Simulation summary

calcium oxide in Fm-3m, no. 225, cleavage along the (211) plane, cut between atomic planes 0.98 Å apart, with Ca and O outermost on both sides by r²SCAN (remark: on a k-mesh that may miss the band edges) => calculated bandgap at a rigid opening displacement of 0.15 Å 4.17 eV, calculated bandgap at a rigid opening displacement of 0.3 Å 4.06 eV, calculated bandgap at a rigid opening displacement of 0.45 Å 3.86 eV, calculated bandgap at a rigid opening displacement of 0.6 Å 3.63 eV, calculated bandgap at a rigid opening displacement of 0.8 Å 3.31 eV, calculated bandgap at a rigid opening displacement of 1.05 Å 2.92 eV